Computed values

At the MS-B86bl level, neutral antisite Cu on the Mg sublattice (Cu_Mg) (site 1 of 3) in tetragonal Mg6CuGaO8 [P4/mmm, #123] (32 atoms per supercell, pure elements as reference) (remark: doubtful: it includes the strain energy of another functional's geometry) shows a formation enthalpy of 4.1 eV.

At the r2SCAN level, a neutral V-on-Fe antisite in VFe4Au [F-43m] (24-atom cell, from the pure elements) (remark: doubtful) shows a formation enthalpy of 0.2 eV.

According to HSE06, a neutral Ti vacancy defect (Vac_Ti) (site 1 of 2) in tetragonal Ti3Ta2NbRu6 [I4/mmm, #139] (24 atoms per supercell, pure elements as reference) (remark: doubtful: it includes the strain energy of another functional's geometry) has a formation enthalpy of 1.8 eV.

According to PBEsol, a neutral O vacancy defect (Vac_O) (site 2 of 4) in orthorhombic Cd2BiAsO6 [Cmc2_1, #36] (40 atoms per supercell, pure elements as reference) has a formation enthalpy of 2.0 eV.

According to PET-OMAD-S (machine-learned potential), a neutral In vacancy defect (Vac_In) in tetragonal ordered Mg3In0.5Al0.5 [P4/mmm, #123] (32 atoms per supercell, pure elements as reference) has a formation enthalpy of 1.2 eV.

At the HSE06 level, a neutral Ru vacancy (site 2 of 3) in WMoRu4Ir2 [Amm2] (32-atom cell, from the pure elements) (remark: doubtful: it includes the strain energy of another functional's geometry) shows a formation enthalpy of 3.4 eV.

According to HSE06, a neutral Nb-on-Ta antisite in Sr2TaNbO6 [P4/mmm] (40-atom cell, from the pure elements) (remark: doubtful: it includes the strain energy of another functional's geometry) has a formation enthalpy of 0.2 eV.

According to r2SCAN, a neutral Ir vacancy (next to 8 Al, 5 Ir and 1 Pt) in Ir3PtAl4 [P4/mmm] (32-atom cell, from the pure elements) has a formation enthalpy of 2.0 eV.